Calculations on GaInPd2 (space group P6_3/mmc) with DFT-r2SCAN yield a heat of formation of -0.60 eV atom⁻¹.

Calculations on the 193Ir Mössbauer spectrum of Y16Mg3Ir4Al (space group R3m) with DFT-r2SCAN yield an average Mössbauer isomer shift (IS) referenced to iridium metal of 2.63 mm/s.

Calculations on Ag3YF6 (space group R-3c) with DFT-r2SCAN yield a r2SCAN band gap without spin-orbit coupling of 2.13 eV.

Calculations on Ag2BaSiTeS3 (space group P1) with r²SCAN+rVV10 shifted to the HSE06 gap yield a long-wavelength limit of the optical refractive index n_∞ of 2.52, an ion-clamped dielectric constant of 6.35, a real part of the complex refractive index at 589 nm of 2.71, a Δn (long-wavelength limit) of 0.166, an optical anisotropy Δn (589 nm) of 0.227 and an absorption threshold for vertical transitions at α = 1 μm⁻¹ of 2.72 eV.

Calculations on Cs3GeS3 (space group C2/m) with r²SCAN+rVV10 yield a C46 of -2.5 GPa.

Calculations on KRbAsCl6 (space group P312) with r²SCAN+rVV10 yield a heat of formation of -1.39 eV atom⁻¹.

With r²SCAN+rVV10, we obtain for CsAg4Cl7 (space group Immm) a V/N of 24.5 Å³ per atom.

With DFT-HSE06, we obtain for C16H22Ce2O14P4 (space group P-1) a theoretical band gap of 3.83 eV.

With r²SCAN+rVV10, we obtain for the 121Sb Mössbauer spectrum of Sr6PdSb2 (space group P-62m) an antimony isomer shift referenced to InSb of 1.30 mm/s, an eQV_zz(Sb) of -0.03 mm/s, a Sb-site V_zz of 0.067 ×10²¹ V/m² and an antimony electric field gradient (EFG) asymmetry parameter of 0.00.

Calculations on Er2DyLi3S6 (space group C2/m) with DFT-r2SCAN yield a hole effective mass perpendicular to the ab plane of 0.45 m₀, a m_h* along a of 2.1 m₀ and a hole mass along the b-axis of 2.2 m₀.

Calculations on Rb2IBr8 (space group P-1) with r²SCAN+rVV10 shifted to the HSE06 gap yield a long-wavelength limit of the optical refractive index n_∞ of 2.82, an ion-clamped dielectric constant of 7.94, a Δn (long-wavelength limit) of 1.334, an optical anisotropy Δn (589 nm) of 2.320, an absorption threshold for vertical transitions at α = 1 μm⁻¹ of 0.76 eV and a theoretical excess of the optical onset over the energy gap of 0.04 eV.

Calculations on AuPt2Sr6 (space group P-31m) with DFT-r2SCAN yield a heat of formation of -0.66 eV atom⁻¹.